Computed values

r2SCAN on HSE06 geometries gives the cobalt-boron pair (Co_{i}–B_{Si}) in Si-I (charge 0, spin 1, about C3v symmetry, nucleus: Si with 4 Si at 2.35 to 2.36 Å, 4.54 Å from the atom with the most spin, mean of 3 alike) a net spin on the atom (in its Voronoi cell) of 0.008 electrons.
binary-encounter-Bethe (BEB) theory on Hartree-Fock orbitals with an ωB97M-V threshold predicts that gaseous HN3 (name: hydrazoic acid) (remark: not checked against measurements) has a total electron-impact ionization cross section at 100 eV of 4.74 Å², a total electron-impact ionization cross section at 200 eV of 4.01 Å², a total electron-impact ionization cross section at 500 eV of 2.48 Å² and a total electron-impact ionization cross section at 1000 eV of 1.53 Å².
r2SCAN meta-GGA predicts that a Ga atom (bonded to 4 O; 2.48 Å from the defect) at interstitial H (charge +1; as a hydroxyl; nearest metals Ga at 2.5 Å, Ga at 2.6 Å, Ga at 2.9 Å, Ga at 3.0 Å and Ga at 3.3 Å) in amorphous Ga2O3 (remark: such values missed their lab check; a learned potential made the glass) has a quadrupole coupling C_Q of ⁷¹Ga of 21.6 MHz and a field-gradient asymmetry η of 0.42.
r2SCAN on r2SCAN+rVV10 geometries gives one He atom in a-Al2SiO5 (one amorphous cell, at its Al2Si3O5 ring bottleneck, nearest atom 1.67 Å from the center in the gas-free matrix, minimum penetrant–matrix distance He–O 2.08 Å) (remark: not checked against measurements; a learned potential made the glass) a barrier to permeation (highest point of the easiest path through the glass, relative to the free gas) of 0.98 eV and a barrier to diffusion (highest point of the easiest path through the glass, relative to the lowest site) of 0.87 eV.